GaAlO<sub>3</sub> (No. 8), (001) plane strained biaxially by -0.75% by SevenNet-l3i5 (machine-learned potential) → strain energy 1.242 meV/atom, mean in-plane stress (negative in compression) -2.583 GPa
ordered Hf<sub>0.25</sub>Zr<sub>0.75</sub>O<sub>2</sub> (No. 115), (001) plane strained biaxially by +1.5% by DFT-PBEsol → strain energy 8.295 meV/atom, mean in-plane stress (negative in compression) 8.283 GPa
ordered Mg<sub>0.5</sub>Cd<sub>0.25</sub>Zn<sub>0.25</sub>O (No. 123), (110) plane strained biaxially by +1% by DFT-PBE → strain energy 2.062 meV/atom, mean in-plane stress (negative in compression) 3.038 GPa
wurtzite boron monoarsenide (No. 186), (0001) plane strained biaxially by +1% by GFN1-xTB (tight binding) → strain energy 3.327 meV/atom, mean in-plane stress (negative in compression) 3.970 GPa
NbNiAl2 (I-4m2), +1.5% shear strain between [110] and [001] by MACE-MPA-0 (machine-learned potential) → strain energy 0.500 meV/atom, tangential stress 0.720 GPa
SnPbGe2 (P-4m2), -1% biaxial strain in the (110) plane by PW91 → strain energy 1.191 meV/atom, mean in-plane stress (negative in compression) -0.638 GPa
W2Mo2Te5SSe2 (Cm), -2.4% biaxial strain in the (100) plane by rVV10 → strain energy 14.64 meV/atom, mean in-plane stress (negative in compression) -4.183 GPa
cubic mercury(II) telluride (No. 216), uniaxial strain ∥ [001]: +2.4% by DFT-PBEsol → strain energy 1.333 meV/atom, tension-positive uniaxial stress 0.558 GPa
ordered Sn<sub>0.25</sub>Ge<sub>0.75</sub> (No. 164), (0001) plane strained biaxially by -1.6% by DFT (LDA) → strain energy 6.276 meV/atom, mean in-plane stress (negative in compression) -2.651 GPa
Al4PAs3 (Pmm2), -2.4% biaxial strain in the (001) plane, other dimensions held by SevenNet-l3i5 (machine-learned potential) → strain energy 13.98 meV/atom, mean in-plane stress (negative in compression) -4.373 GPa
orthorhombic diruthenium trisilicide, +3.6% [001]/[100] shear strain by SevenNet-0+D3(BJ) (machine-learned potential) → strain energy 3.416 meV/atom, tangential stress 2.237 GPa
Mn<sub>6</sub>AuGaC<sub>2</sub> (No. 123), (100) plane strained biaxially by -0.5% by DFT (r2SCAN) (remark: doubtful: it includes the strain energy of another functional's geometry) → strain energy 4.064 meV/atom
Cd2AsBr (P3m1), (0001) biaxial strain, ε∥ = +1%, ε⊥ = 0 by MACE-MPA-0+D3(BJ) (machine-learned potential) → strain energy 1.804 meV/atom, mean in-plane stress (negative in compression) 0.903 GPa
MgPdF<sub>4</sub> (No. 65), (010)-plane biaxial strain: +2%, cell clamped out of plane by PET-MAD-S 1.6 (machine-learned potential) → strain energy 7.237 meV/atom, mean in-plane stress (negative in compression) 4.426 GPa
ordered Sn<sub>0.1</sub>Si<sub>0.4</sub>Ge<sub>0.5</sub> (No. 160), (0001)-plane biaxial strain: +2%, cell clamped out of plane by GFN1-xTB (tight binding) → strain energy 9.121 meV/atom, mean in-plane stress (negative in compression) 2.904 GPa
ordered W<sub>0.5</sub>Mo<sub>0.5</sub>Se<sub>2</sub> (No. 59), uniaxial strain ∥ [010]: -0.5% by MACE-MPA-0+D3(BJ) (machine-learned potential) → strain energy 0.124 meV/atom, tension-positive uniaxial stress -0.384 GPa